Computed values

AM05 gives NiZrF6 (space group Fm-3m) (under biaxial strain of +0.75% in the (001) plane) a calculated energy band gap of 1.00 eV.
r2SCAN meta-GGA predicts that Pb2Cd3STe4 (space group R3m) has a cell volume per atom of 37.7 Å³ per atom.